ordered Ba0.5Sr0.5Fe2O4 in No. 162
functional: HSE06 fit to orders, Monte Carlo
remark: classical, and 726 K with the quantum factor
antiferromagnetic ordering temperature T_N by HSE06 total-energy mapping: 519 K

MgNi4O8 in No. 166
functional: spin-polarised G0W0 from HSE06 (with r2SCAN+U's spin-orbit coupling added)
conduction band edge spin splitting (HSE06+G0W0 with SOC): 0.00 eV
QP band gap E_g (G0W0/HSE06, with SOC): 2.65 eV
HSE06+G0W0+SOC energy of the lowest empty d level relative to the conduction band minimum: 0.00 eV